First-principles data

the cesium technetium hydride Cs₃TcH₈ in I-42m was studied in r²SCAN, where its energy above the hull (EAH) equals 0.0 meV per atom, its cohesion energy equals 2.54 eV per atom and its volumetric mass density equals 4.10 g/cc.

Within r²SCAN, Ta8NbMo2 in C2/m is found to have a L* value of 76, a CIELAB a* (+ red, − green) of 1, a b* value of 1 and a chroma (C*ab) of 2.